DFT results

BiScO4 (Cmmm), Gd on the Bi site, chemical potential limit: equilibrium with host decomposition phases; r2SCAN with HSE06 band edges; formation energy with Fermi level at valence band top (charge -1) 4.30 eV; formation energy with Fermi level at valence band top (charge -2) 5.08 eV
Sm2O2(CN2) (P-3m1), O on the N site, in the growth environment that most promotes this defect; r2SCAN with HSE06 band edges; formation energy with Fermi level at valence band top (charge +1) -0.57 eV
Lu2Si2O7 (C2/m), N on O's site, site 2c at 0 0 0.5, in the growth that favours it most; r2SCAN with HSE06 band edges; formation energy with Fermi level at valence band top (charge +1) 0.89 eV
K2LiGaF6 (Fm-3m), Ga self-interstitial, in the growth environment that most promotes this defect; r2SCAN with HSE06 band edges (remark: further charges may be stable); formation energy with Fermi level at valence band top (charge +1) -0.99 eV; formation energy with Fermi level at valence band top (charge 0) 6.00 eV; formation energy with Fermi level at valence band top (charge -1) 12.83 eV
LiNbO3-type zinc metastannate, Sb on the Sn site, in the growth environment that most promotes this defect; r2SCAN with HSE06 band edges; formation energy with Fermi level at valence band top (charge 0) 0.27 eV
Hg2GeO4 (Fddd), Cl on O's site, in equilibrium with the phases into which the crystal would decompose; r2SCAN+rVV10 with HSE06 band edges; formation energy with Fermi level at valence band top (charge +1) -0.15 eV
Sc6TeO12 (R-3), C on O's site, site 18f at 0.03 0.19 0.88, in the growth that favours it most; r2SCAN with HSE06 band edges; formation energy with Fermi level at valence band top (charge +3) -1.62 eV
La4Si2O7Se3 (I4_1/amd), Gd on the La site, 16g position, fractional coordinates 0.17, 0.42, 0.88, growth environment where the defect forms most readily; r2SCAN with HSE06 band edges; formation energy with Fermi level at valence band top (charge 0) 0.13 eV
scandium tellurate (P4_2/mnm), C on the O site, Wyckoff position 4f (0.29, 0.29, 0), growth conditions most favorable for the defect; r2SCAN with HSE06 band edges (remark: further charges may be stable); formation energy with Fermi level at valence band top (charge +4) -2.78 eV; formation energy with Fermi level at valence band top (charge +3) -0.52 eV; formation energy with Fermi level at valence band top (charge +1) 3.57 eV
rock-salt barium oxide (Fm-3m), F on the O site, in the growth environment that most promotes this defect; r2SCAN with HSE06 band edges (remark: further charges may be stable); formation energy with Fermi level at valence band top (charge 0) 0.23 eV
BaSr4Au2O8 (I4/mmm), Ba on the Au site, in the growth environment that most promotes this defect; r2SCAN with HSE06 band edges (remark: further charges may be stable); formation energy with Fermi level at valence band top (charge 0) 3.86 eV; formation energy with Fermi level at valence band top (charge -1) 5.25 eV
BaCu2O2 (I4_1/amd), Cl on the O site, in the growth environment that most promotes this defect; r2SCAN with HSE06 band edges; formation energy with Fermi level at valence band top (charge +1) 1.22 eV
ordered Zr0.5Ti0.5O2 (P2/c), O self-interstitial, in the growth environment that most promotes this defect; r2SCAN with HSE06 band edges (remark: further charges may be stable); formation energy with Fermi level at valence band top (charge +2) 0.92 eV
CsTmZnSe3 (Cmcm), Gd on the Tm site, in the growth environment that most promotes this defect; r2SCAN+rVV10 with HSE06 band edges; formation energy with Fermi level at valence band top (charge 0) -0.01 eV
tetragonal perovskite barium titanate, Al on the Ti site, in the growth environment that most promotes this defect; r2SCAN with HSE06 band edges (remark: By its imaginary polar vibration the perfect crystal would distort at 0 K, and these numbers are for the undistorted form); formation energy with Fermi level at valence band top (charge +1) 1.00 eV; formation energy with Fermi level at valence band top (charge 0) 1.60 eV
silver zinc phosphate (P2_1/c), Cl on the O site, 4e site at (0.07, 0.12, 0.19), most favorable growth conditions for the defect; r2SCAN with HSE06 band edges; formation energy with Fermi level at valence band top (charge +1) 0.64 eV
Dy2OS2 (Pnma), S on the O site, in the growth environment that most promotes this defect; r2SCAN with HSE06 band edges (remark: further charges may be stable); formation energy with Fermi level at valence band top (charge +2) -0.29 eV
Ca2Ge7O16 (P-4b2), Al on the Ge site, 4g position, fractional coordinates 0.37, 0.87, 0, growth environment where the defect forms most readily; r2SCAN with HSE06 band edges; formation energy with Fermi level at valence band top (charge 0) 1.81 eV
PZT 50/50 (P4mm), Nb on the Ti site, in the growth environment that most promotes this defect; r2SCAN with HSE06 band edges (remark: further charges may be stable); formation energy with Fermi level at valence band top (charge +1) -2.12 eV
Tl3BSe3 (P2_1/m), B self-interstitial, in the growth environment that most promotes this defect; r2SCAN+rVV10 with HSE06 band edges (remark: further charges may be stable); formation energy with Fermi level at valence band top (charge +3) 1.63 eV; formation energy with Fermi level at valence band top (charge +2) 1.82 eV; formation energy with Fermi level at valence band top (charge +1) 1.95 eV; formation energy with Fermi level at valence band top (charge 0) 2.48 eV; formation energy with Fermi level at valence band top (charge -1) 3.33 eV
Hf3ZrO8 (I-42m), N on O's site, site 8i at 0.25 0.25 0.1, in the growth that favours it most; r2SCAN with HSE06 band edges (remark: further charges may be stable); formation energy with Fermi level at valence band top (charge +3) -4.25 eV; formation energy with Fermi level at valence band top (charge +2) -2.27 eV; formation energy with Fermi level at valence band top (charge +1) -0.40 eV; formation energy with Fermi level at valence band top (charge 0) 2.68 eV; formation energy with Fermi level at valence band top (charge -1) 4.26 eV
CaBi2HfO6 (R3), Cr on the Hf site, in the growth environment that most promotes this defect; r2SCAN with HSE06 band edges (remark: further charges may be stable); formation energy with Fermi level at valence band top (charge +2) -2.21 eV; formation energy with Fermi level at valence band top (charge +1) -0.82 eV; formation energy with Fermi level at valence band top (charge 0) 0.66 eV; formation energy with Fermi level at valence band top (charge -1) 2.25 eV; formation energy with Fermi level at valence band top (charge -2) 6.14 eV; formation energy with Fermi level at valence band top (charge -3) 9.16 eV
alpha-strontium cyanamide, Mn on the Sr site, in the growth environment that most promotes this defect; r2SCAN with HSE06 band edges (remark: further charges may be stable); formation energy with Fermi level at valence band top (charge +2) -0.06 eV; formation energy with Fermi level at valence band top (charge +1) 0.47 eV
rhombohedral LaOF (R-3m), F vacancy, in the growth that favours it most; r2SCAN with HSE06 band edges; formation energy with Fermi level at valence band top (charge 0) 0.34 eV
cubic BaZrO3 (Pm-3m), interstitial Zr, in the growth that favours it most; r2SCAN with HSE06 band edges; formation energy with Fermi level at valence band top (charge +4) -9.13 eV; formation energy with Fermi level at valence band top (charge +3) -5.29 eV; formation energy with Fermi level at valence band top (charge +2) -1.32 eV; formation energy with Fermi level at valence band top (charge -2) 15.43 eV
LaPdSbO6 (P312), Sb-site vacancy, chemical potential limit: equilibrium with host decomposition phases; r2SCAN with HSE06 band edges; formation energy with Fermi level at valence band top (charge +3) 3.02 eV
W2O3(PO4)2 (Pnma), Ta on the W site, growth environment most conducive to this defect, lattice site 4c (0.2, 0.25, 0.6); r2SCAN with HSE06 band edges; formation energy with Fermi level at valence band top (charge +2) -0.06 eV; formation energy with Fermi level at valence band top (charge 0) 2.36 eV; formation energy with Fermi level at valence band top (charge -1) 4.03 eV
B-tantalum pentoxide, P on the O site, Wyckoff position 8f (0.11, 0.45, 0.97), at the chemical potential limit most favorable to the defect; r2SCAN with HSE06 band edges (remark: further charges may be stable); formation energy with Fermi level at valence band top (charge +1) 0.55 eV
BaW2TeO9 (P2_1), Te on the Ba site, in the growth environment that most promotes this defect; r2SCAN with HSE06 band edges (remark: further charges may be stable); formation energy with Fermi level at valence band top (charge +4) -5.33 eV; formation energy with Fermi level at valence band top (charge +3) -3.70 eV; formation energy with Fermi level at valence band top (charge +2) -3.77 eV; formation energy with Fermi level at valence band top (charge +1) -0.76 eV; formation energy with Fermi level at valence band top (charge 0) 2.08 eV
SrSn(PO4)2 (C2/c), Al on the Sn site, in the growth environment that most promotes this defect; r2SCAN with HSE06 band edges (remark: further charges may be stable); formation energy with Fermi level at valence band top (charge 0) 1.21 eV
Al2Ge2O7 (C2/c), Al on the Ge site, in the growth environment that most promotes this defect; r2SCAN with HSE06 band edges; formation energy with Fermi level at valence band top (charge 0) 2.13 eV; formation energy with Fermi level at valence band top (charge -1) 3.74 eV
NaBa3TaO6 (R-3c), Ta on Na's site, in the growth that favours it most; r2SCAN with HSE06 band edges (remark: further charges may be stable); formation energy with Fermi level at valence band top (charge +1) -1.66 eV